DFT results

According to PBEsol, LaAuAl3(100) in I4mm (6.6 Å film) (remark: doubtful: it includes the strain energy of another functional's geometry) has an E_surf of 1.4 J/m2.
At the rev-vdW-DF2 level, Cl substituting for S in Ga2SeS in P-6m2 (1 in 8) (remark: doubtful: the moment doesn't fit the electron count, so bands are partly filled on this k-mesh) shows a M_tot per cell of 0.667 Bohr magnetons and a maximum local spin moment of 0.051 Bohr magnetons.
According to PBE, ordered PtGe0.5Si0.5(100) in Pmma (5.0 Å film) has a density of states within about 0.2 eV of the Fermi energy of 0.169 states/eV per atom.
According to PBEsol, AgCuI2 in P3m1 has a unit cell dimension a of 4.320 angstrom, a c-axis lattice parameter of 7.313 angstrom, a theoretical density of 5.975 g/cm^3, an average nearest-neighbor distance ⟨dNN⟩ of 2.628 angstrom and a minimum distance between any two atoms of 2.580 angstrom.